[B3LYP] Ca₈Ti₇SiO₂₄ (space group P1̄, triclinic): atomic volume = 11.1 Å3/atom
[r²SCAN] ScZr₃N₅ (space group Pbam, orthorhombic): atomic volume = 12.2 Å3/atom